Computed values

## Mg3SeS2 in No. 15, temperature: 300
derived from AMSET without the carriers' screening of phonons (r²SCAN's bands fitted to HSE06's, with spin-orbit coupling), and from the phonons' Boltzmann equation (r²SCAN) results
p-type zT_max at 900 K with κ_lat extrapolated from 300 K: 0.411

## Li2SrSiO4 in No. 152
derived from AMSET without the carriers' screening of phonons (r²SCAN's bands fitted to HSE06's, with spin-orbit coupling), and from the phonons' Boltzmann equation (r²SCAN) results
p-type zT_max at 900 K with κ_lat extrapolated from 300 K: 0.0445

## Zn2TeS in Cm
derived from AMSET without the carriers' screening of phonons (r²SCAN's bands fitted to HSE06's, with spin-orbit coupling), and from the phonons' Boltzmann equation (r²SCAN) results
p-type zT_max at 900 K with κ_lat extrapolated from 300 K: 0.32

## CdZnGe2P4 in No. 82
derived from AMSET without the carriers' screening of phonons (r²SCAN's bands fitted to HSE06's, with spin-orbit coupling), and from the phonons' Boltzmann equation (r²SCAN) results
p-type zT_max at 900 K with κ_lat extrapolated from 300 K: 0.65

## Al2SbP in No. 122
derived from AMSET without the carriers' screening of phonons (r²SCAN's bands fitted to HSE06's, with spin-orbit coupling), and from the phonons' Boltzmann equation (r²SCAN+rVV10) results
p-type zT_max at 900 K with κ_lat extrapolated from 300 K: 0.307

## Na3TeF in No. 221
derived from AMSET without the carriers' screening of phonons (r²SCAN's bands fitted to HSE06's, with spin-orbit coupling), and from the phonons' Boltzmann equation (r²SCAN+rVV10) results
p-type zT_max at 900 K with κ_lat extrapolated from 300 K: 1.20

## MgGeP2 in No. 122
derived from AMSET without the carriers' screening of phonons (r²SCAN's bands fitted to HSE06's, with spin-orbit coupling), and from the phonons' Boltzmann equation (r²SCAN+rVV10) results
p-type zT_max at 900 K with κ_lat extrapolated from 300 K: 0.269

## ZnBe2Se3 (zinc beryllium selenide) in No. 9
derived from AMSET without the carriers' screening of phonons (r²SCAN's bands fitted to HSE06's, with spin-orbit coupling), and from the phonons' Boltzmann equation (r²SCAN) results
p-type zT_max at 900 K with κ_lat extrapolated from 300 K: 0.201